Computed values

[PBEsol on HSE06 geometries] InGaZnO4 (space group P2/m), In vacancy, Ga and Zn ordered in rows, charge -1, spin 1, on the In site with 6 O at a mean 2.19 Å, about C2h symmetry, nucleus: In with 6 O at 2.15 to 2.21 Å, 3.82 Å from the atom with the most spin, mean of 2 alike (remark: this charge is never the stable one; the isotropic part lacks core polarization): isotropic ¹¹⁵In hyperfine coupling a = -0.67 MHz, axial ¹¹⁵In hyperfine coupling b (A∥ = a + 2b) = 0.15 MHz
[DFT (r2SCAN)] amorphous phase of In-Ga-Zn-O with 5:1:3 cation stoichiometry, O atom (bonded to 4 In; 2.73 Å from the defect) at interstitial H (charge -1; as a hydroxyl; nearest metals Zn at 2.4 Å, Ga at 2.5 Å, In at 2.6 Å, In at 2.7 Å and In at 2.8 Å) (remark: such values missed their lab check; a learned potential made the glass; metals trap two of the electrons, and in HSE06 such forms are almost never as stable as charge +1): quadrupole coupling C_Q of ¹⁷O = -2.43 MHz, field-gradient asymmetry η = 0.65
[r²SCAN ΔSCF on r²SCAN+rVV10 geometries] bare Si(100), with buckled dimers (p(2×2)), Si atom (in Cl2HSi; bonded to H and 2 Cl, and to Si of the surface) of reacted SiHCl3 (split into Cl2HSi (on Si) and Cl (on Si)), coverage 0.85 per nm² (remark: its lab check passed, but had no case like this; other products may be lower): core-level Si 2p3/2 binding energy (from the vacuum level of the adsorbate-free surface, calibrated to one measured line) = 106.77 eV, core-level Si 2p3/2 binding-energy shift (relative to the substrate's own line) = 2.52 eV, initial-state part of the Si 2p3/2 shift (relative to the substrate's own line) = 1.51 eV, final-state (screening) part of the Si 2p3/2 shift (relative to the substrate's own line) = 1.01 eV
[HSE06-D3(BJ)//r²SCAN+rVV10] bare anatase TiO2(001), etch step CH3Cl(g) → CH3 (on 1 O) + Cl (on 1 Ti) (CH3Cl breaking its C-Cl bond), 1.28 nm² cell (remark: not checked against measurements): activation barrier (from the adsorbed state) = 0.87 eV, transition-state energy (relative to the separated reactants) = 0.24 eV, reverse barrier = 1.89 eV
[rev-vdW-DF2] Ge(100)-(2×1), with one H on each dimer atom, band of the Ge-H stretch of GeH bonded to three Ge (4 modes per cell) at the reacting site before the step Ge-H* + Hf(NMe2)4 → Ge-Hf(NMe2)3* + HNMe2, 1.3 nm² cell: harmonic wavenumber (intensity-weighted mean) = 1965 cm-1
[r²SCAN+rVV10] Al-doped m-HfO2 (P21/c), 12.5 cat% Al, with 3.12% compensating O vacancies, film constrained in plane to the (111) net of the polar phase, biaxially strained by 0%, own lowest-energy orientation, alloy modeled by one Hf28Al4O62 SQS: mean Born effective charge of Al = 3.26 e, mean Born effective charge of Hf = 5.09 e, mean Born effective charge of O = -2.51 e
[HSE06 on r²SCAN+rVV10 geometries] polar orthorhombic (Pca21) HfO2 with Ti on 9.38% of the cation sites, zero pressure, single Hf29Ti3O64 SQS realization, lowest switching path found with all atoms free to move independently, 32 f.u. (remark: the saddle is unconfirmed): theoretical band gap (at the transition state) = 5.15 eV
[DFT (r2SCAN)] wurtzite AlN alloyed with Zn and Ta at 16.7% and 8.33% of the cation sites, respectively, zero pressure, one Al36Zn8Ta4N48 SQS (remark: the same calculation in r2SCAN+rVV10 missed its lab check): electromechanical coupling kt² = 6.7 %